DFT results

[DFT-r2SCAN] (111) antiperovskite manganese copper nitride surface, Mn3Cu-terminated, with N beneath and, on the other side, N-terminated, with Mn3Cu beneath: surface energy γ̄ (mean of top and bottom surfaces) = 1.94 J m⁻², azimuthally averaged mean surface stress (tensile > 0) = 0.5 N/m
[DFT-r2SCAN] (110) cubic SmPt4In surface (space group F-43m), terminated by a half-occupied layer of Pt, with SmPt2In beneath: surface energy γ̄ (mean of top and bottom surfaces) = 1.36 J m⁻², azimuthally averaged mean surface stress (tensile > 0) = 1.8 N/m
[DFT-r2SCAN] Fe7Si (space group I4/mmm), (101) surface, ending in Fe over Si and, on the other side, ending in Fe over Fe, Fe, Fe, Fe, Fe and Si: surface energy γ̄ (mean of top and bottom surfaces) = 2.58 J m⁻², azimuthally averaged mean surface stress (tensile > 0) = 1.7 N/m
[DFT-r2SCAN] EuNbO3 (space group Imma), (101) surface, ending in Eu2O2 over O and, on the other side, ending in O over Nb2O2: surface energy γ̄ (mean of top and bottom surfaces) = 1.29 J m⁻², azimuthally averaged mean surface stress (tensile > 0) = 0.9 N/m
[DFT-r2SCAN] (100) tetragonal CaFe4Al8 surface (space group I4/mmm), Al-terminated, with Al and 4 Fe beneath and, on the other side, CaAl4-terminated, with Al beneath: surface energy γ̄ (mean of top and bottom surfaces) = 1.53 J m⁻², azimuthally averaged mean surface stress (tensile > 0) = 1.2 N/m
[DFT-r2SCAN] VRuAs (space group F-43m), (111) surface, ending in As over Ru and, on the other side, ending in V over Ru: surface energy γ̄ (mean of top and bottom surfaces) = 1.96 J m⁻², azimuthally averaged mean surface stress (tensile > 0) = -0.3 N/m
[DFT-r2SCAN] (111) β-cobalt monoaluminide surface, Co-terminated, with Al beneath and, on the other side, Al-terminated, with Co beneath: surface energy γ̄ (mean of top and bottom surfaces) = 2.85 J m⁻², azimuthally averaged mean surface stress (tensile > 0) = 1.3 N/m
[DFT-r2SCAN] GdAl2 (space group Fd-3m), (100) surface, ending in Gd over 2 Al and, on the other side, ending in 2 Al over Gd: surface energy γ̄ (mean of top and bottom surfaces) = 1.48 J m⁻², azimuthally averaged mean surface stress (tensile > 0) = 1.3 N/m
[DFT-r2SCAN] (10-11) rhombohedral GaAlO3 surface (space group R32), O-terminated, with Al beneath and, on the other side, O-terminated, with Ga, O and Ga beneath: surface energy γ̄ (mean of top and bottom surfaces) = 1.98 J m⁻², E − E_VBM of occupied surface states = 1.02 eV, E_CBM − ESS (lowest unoccupied surface state) = 0.63 eV, azimuthally averaged mean surface stress (tensile > 0) = 0.5 N/m
[DFT-r2SCAN] (10-10) hexagonal Mg5Rh2 surface (space group P6_3/mmc), terminated by 2 Mg, with Mg beneath and, on the other side, Mg-terminated, with 2 Rh beneath: surface energy γ̄ (mean of top and bottom surfaces) = 1.12 J m⁻², azimuthally averaged mean surface stress (tensile > 0) = 1.4 N/m
[r2SCAN+rVV10] (110) cubic Sr3InO surface (space group Pm-3m), terminated by 2 Sr, with SrInO beneath and, on the other side, SrInO-terminated, with 2 Sr beneath: surface energy γ̄ (mean of top and bottom surfaces) = 0.90 J m⁻², azimuthally averaged mean surface stress (tensile > 0) = 0.5 N/m
[DFT-r2SCAN] (0001) hexagonal LiDySn surface (space group P6_3mc), terminated by a half-occupied layer of Dy, with 3 Li beneath and, on the other side, terminated by a half-occupied layer of Dy, with Li beneath: surface energy γ̄ (mean of top and bottom surfaces) = 1.34 J m⁻², azimuthally averaged mean surface stress (tensile > 0) = -0.2 N/m
[DFT-r2SCAN] (110) tetragonal La5Sn3 surface (space group I4/mcm), La2Sn2-terminated, with 2 La beneath and, on the other side, terminated by 2 La, with Sn beneath: surface energy γ̄ (mean of top and bottom surfaces) = 0.90 J m⁻², azimuthally averaged mean surface stress (tensile > 0) = 0.7 N/m
[DFT-r2SCAN] Y6Zn23 (space group Fm-3m), (110) surface, ending in 2 Zn over 2 Y and, on the other side, ending in Y2Zn11 over 2 Zn: surface energy γ̄ (mean of top and bottom surfaces) = 1.27 J m⁻², azimuthally averaged mean surface stress (tensile > 0) = 1.4 N/m
[DFT-r2SCAN] (100) L12 Pt3Ag surface (space group Pm-3m), PtAg-terminated, with 2 Pt beneath and, on the other side, terminated by 2 Pt, with PtAg beneath: surface energy γ̄ (mean of top and bottom surfaces) = 1.82 J m⁻², azimuthally averaged mean surface stress (tensile > 0) = 2.8 N/m
[DFT-r2SCAN] (001) triclinic Hf7ZrO16 surface (space group P1), terminated by 2 O, with 2 O, 2 Hf, 2 Hf, 2 O, 2 O, 2 O, 2 O and HfZr beneath and, on the other side, terminated by 2 O, with 2 O, 2 Hf and HfZr beneath: surface energy γ̄ (mean of top and bottom surfaces) = 1.69 J m⁻², E − E_VBM of occupied surface states = 0.45 eV, E_CBM − ESS (lowest unoccupied surface state) = 0.30 eV, azimuthally averaged mean surface stress (tensile > 0) = 2.0 N/m